Computed values

r2SCAN with HSE06 band edges gives V_Si in SnTiCa2Si2O10 in P-1, triclinic (growth conditions giving the lowest defect formation energy) (remark: further charges may be stable) a defect formation enthalpy with the Fermi energy at midgap of 5.37 eV. HSE predicts that Ac2GeI2 in R-3m, rhombohedral has a theoretical electronic band gap of a single layer of 0.90 eV.